Al1 Ga3 In2 P4 Sb2 in Cm by LDA (remark: doubtful: it includes the strain energy of another functional's geometry) -> E$_{mix}$ (ref. In$_{5}$AlP$_{4}$Sb$_{2}$ and Ga$_{5}$AlP$_{4}$Sb$_{2}$, both Cm) 7.931 meV per atom